DFT results

In$_4$AsPO$_{10}$ [P1, no. 1], neutral vacancy on the In sublattice (V$_{In}$) (site 4 of 4), 32 atoms per supercell
functional: HSEsol
calculated widest gap in the density of states around E$_F$: 0.753 eV
calculated ε(lowest unoccupied) − ε(highest occupied): 0.659 eV
total spin moment per cell: 1 μB
maximum site-projected spin moment: 0.088 μB

NbWS$_2$Se$_2$ [Pm, no. 6]
functional: GFN1-xTB (tight binding)
density of states N(E) averaged over approximately E$_F$ ± 0.4 eV: 0.546 states/eV per atom

YCuCoP2 [I-4m2], (100) surface, 3.9 Å film
functional: PBE
specific surface energy: 1.09 J m-2

ZrTi2C [P63/mmc], (11-20) surface, 4.5 Å film
functional: PBEsol
mean NN distance: 2.254 Å
film thickness t from the outermost nuclear positions: 2.965 Å
shortest interatomic distance d$_{min}$: 2.003 Å